{"compound": "ScFeGe", "space_group": "P4/nmm", "method": "DFT (r2SCAN)", "Bader volume averaged over Sc sites [Å³]": 11.6, "Bader volume averaged over Fe sites [Å³]": 13.7, "Bader volume averaged over Ge sites [Å³]": 24.6}
{"compound": "CsK2PbCl5", "space_group": "Immm", "method": "r2SCAN+rVV10", "Bader volume averaged over Cs sites [Å³]": 42.9, "Bader volume averaged over K sites [Å³]": 22.4, "Bader volume averaged over Pb sites [Å³]": 22.3, "Bader volume averaged over Cl sites [Å³]": 37.2}
{"compound": "K₂V₃O₈ fresnoite", "method": "r2SCAN+U", "Bader volume averaged over K sites [Å³]": 20.6, "Bader volume averaged over V sites [Å³]": 7.9, "Bader volume averaged over O sites [Å³]": 17.9}
{"compound": "Pb₂CuUS₅", "space_group": "#36", "method": "DFT (r2SCAN)", "Bader volume averaged over Pb sites [Å³]": 24.8, "Bader volume averaged over Cu sites [Å³]": 13.3, "Bader volume averaged over U sites [Å³]": 18.4, "Bader volume averaged over S sites [Å³]": 26.8}